a mean-field microkinetic model on optB88-vdW//rev-vdW-DF2 (worse than guessing on published processes) run on thermal ALD of Ni on Ni(111) using NiCp(NO) followed by HCHO, doses: 10 Pa for 2 s then 100 Pa for 10 s, with 5 s purges (remark: this model missed its lab check; the model has no sink for the precursor's carbon, so any that stays limits growth; no growth of Ni, with solid C favoured; that may be false, as this functional puts deposition too far uphill) finished: net Ni growth per cycle at 200 °C = 0.0052 atoms/nm², net Ni growth per cycle at 300 °C = 0.018 atoms/nm²
a mean-field microkinetic model on RPBE//rev-vdW-DF2 (worse than guessing on published processes) run on Ni(CO)4/Si3H8 thermal ALD of NiSi on Ni/Si-terminated NiSi(010), cell axes ordered b < a < c, doses: 10 Pa for 2 s then 100 Pa for 10 s, with 5 s purges (remark: this model missed its lab check; growth from the precursor alone may be false; the model has no sink for the precursor's carbon, so any that stays limits growth; saturation is unsure, as dense layers rebuild the surface; unlimited, CVD-like growth from an endless supply of gas; the deposit may be partly another silicide or the metal) finished: net Ni growth per cycle at 300 °C = 0.16 atoms/nm², net Si growth per cycle at 300 °C = 0.19 atoms/nm²